DFT results

crystal  symmetry  theory  result
eta-carbide-type OPt2Zr4  -  r²SCAN  average partial charge on zirconium by Bader partitioning 1.57 e; average partial charge on platinum by Bader partitioning -2.40 e; average partial charge on oxygen by Bader partitioning -1.48 e
Gd4IrIn  F-43m  r²SCAN  number of electrons in occupied 5s states per In atom 1.1; barycentre of the filled part of the In 5s band referenced to the Fermi energy -5.61 eV; number of electrons in occupied 5p states per In atom 2.3; barycentre of the filled part of the In 5p band referenced to the Fermi energy -1.99 eV